Tm-substituted polar orthorhombic ZrO₂ with Tm on 6.25% of cation sites and 1.56% of the O sites vacant to compensate it, σ = 0, Zr₃₀Tm₂O₆₃ SQS (one configuration), homogeneous P reversal through P4_2/nmc by r2SCAN (remark: the same calculation in r2SCAN+rVV10 missed its lab check; real films switch at far lower fields) → intrinsic coercive field from the path's steepest slope (forward) 7.6 MV/cm, intrinsic coercive field from the path's steepest slope (backward) 6.2 MV/cm
polar orthorhombic (Pca21) ZrO2 with Ge on 6.25% of the cation sites and Sn on 6.25% of the cation sites, stress-free, one quasi-random Zr28Ge2Sn2O64 cell, uniform polarization reversal with the polar and spacer layers swapping roles by r2SCAN (remark: the same calculation in r2SCAN+rVV10 missed its lab check; real films switch at far lower fields) → intrinsic coercive field from the path's steepest slope (forward) 3.0 MV/cm, intrinsic coercive field from the path's steepest slope (backward) 3.4 MV/cm
wurtzite-structure Al₀.₇₅Sc₀.₂₅N containing 2.08 at.% magnesium and 2.08 at.% silicon relative to total cations, cell relaxed to zero stress, single Al₃₄Sc₁₂SiMgN₄₈ SQS, all units switched together via the layered hexagonal phase by r2SCAN+rVV10 (remark: this method missed its lab check; real films switch at far lower fields) → intrinsic coercive field from the path's steepest slope (forward) 17.5 MV/cm, intrinsic coercive field from the path's steepest slope (backward) 16.7 MV/cm
polar orthorhombic ZrO₂ (space group 29) with a cation-site Sn fraction of 6.25%, (001) epitaxial film, biaxial strain of 0%, alloy modelled by one Zr₃₀Sn₂O₆₄ SQS, spatially uniform switching by oxygen transit through the metal planes, via Pbcm by r2SCAN+rVV10 (remark: this method missed its lab check; real films switch at far lower fields) → intrinsic coercive field from the path's steepest slope (forward) 13.5 MV/cm, intrinsic coercive field from the path's steepest slope (backward) 13.5 MV/cm
wurtzite-structure AlN containing 12.5 at.% lithium and 12.5 at.% phosphorus relative to total cations, cell relaxed to zero stress, single Al₃₆Li₆P₆N₄₈ SQS, all units switched together via the layered hexagonal phase by LDA (remark: the same calculation in r2SCAN+rVV10 missed its lab check; real films switch at far lower fields) → intrinsic coercive field from the path's steepest slope (forward) 16.7 MV/cm, intrinsic coercive field from the path's steepest slope (backward) 26.4 MV/cm
Y-substituted polar orthorhombic Hf₀.₂₅Zr₀.₇₅O₂ with Y on 12.5% of cation sites and 3.12% of the O sites vacant to compensate it, stress-free, one SQS (Zr₂₁Hf₇Y₄O₆₂), homogeneous switching, polar layers become spacers and spacers become polar by PBEsol (remark: the same calculation in r2SCAN+rVV10 missed its lab check; a more distorted form of the stress-free polar phase is lower; real films switch at far lower fields) → intrinsic coercive field from the path's steepest slope (forward) 6.5 MV/cm, intrinsic coercive field from the path's steepest slope (backward) 3.7 MV/cm
Sr/Mo co-substituted Pca2₁ HfO₂ (Sr on 3.12% of cation sites, Mo on 3.12% of cation sites), stress-free, one SQS (Hf₃₀SrMoO₆₄), homogeneous switching, polar layers become spacers and spacers become polar by r2SCAN (remark: the same calculation in r2SCAN+rVV10 missed its lab check; another path to the same state is lower; real films switch at far lower fields) → intrinsic coercive field from the path's steepest slope (forward) 17.4 MV/cm, intrinsic coercive field from the path's steepest slope (backward) 9.6 MV/cm
wurtzite AlN with Zr on 6.25% of the cation sites and compensating vacancies on 2.08% of the cation sites, (0001) film at -3% biaxial strain, one quasi-random Al44Zr3N48 cell, uniform polarization reversal through the layered hexagonal structure by LDA (remark: the same calculation in r2SCAN+rVV10 missed its lab check; real films switch at far lower fields) → intrinsic coercive field from the path's steepest slope (forward) 42.0 MV/cm, intrinsic coercive field from the path's steepest slope (backward) 41.9 MV/cm
wurtzite-structure GaN containing 12.5 at.% beryllium and 12.5 at.% tin relative to total cations, cell relaxed to zero stress, single Ga₃₆Be₆Sn₆N₄₈ SQS, all units switched together via the layered hexagonal phase by r2SCAN (remark: the same calculation in r2SCAN+rVV10 missed its lab check; real films switch at far lower fields) → intrinsic coercive field from the path's steepest slope (forward) 33.1 MV/cm, intrinsic coercive field from the path's steepest slope (backward) 33.3 MV/cm
Si/Ce co-substituted Pca2₁ HfO₂ (Si on 3.12% of cation sites, Ce on 3.12% of cation sites), cell relaxed to zero stress, single Hf₃₀SiCeO₆₄ SQS, all units switched together through Pbcm, oxygen penetrating the cation planes by r2SCAN (remark: the same calculation in r2SCAN+rVV10 missed its lab check; real films switch at far lower fields) → intrinsic coercive field from the path's steepest slope (forward) 18.4 MV/cm, intrinsic coercive field from the path's steepest slope (backward) 20.3 MV/cm
La/V co-substituted Pca2₁ ZrO₂ (La on 3.12% of cation sites, V on 3.12% of cation sites), σ = 0, Zr₃₀LaVO₆₄ SQS (one configuration), homogeneous P reversal through P4_2/nmc by r2SCAN (remark: the same calculation in r2SCAN+rVV10 missed its lab check; real films switch at far lower fields) → intrinsic coercive field from the path's steepest slope (forward) 7.3 MV/cm, intrinsic coercive field from the path's steepest slope (backward) 7.1 MV/cm
Zn-substituted polar orthorhombic Hf₀.₅Zr₀.₅O₂ with Zn on 3.12% of cation sites and 1.56% of the O sites vacant to compensate it, (001)-oriented film at +2% epitaxial strain, biaxial, one Zr₁₆Hf₁₅ZnO₆₃ special quasirandom structure, uniform switching in which polar layers become spacers and vice versa by PBEsol (remark: the same calculation in r2SCAN+rVV10 missed its lab check; real films switch at far lower fields) → intrinsic coercive field from the path's steepest slope (forward) 24.3 MV/cm, intrinsic coercive field from the path's steepest slope (backward) 21.8 MV/cm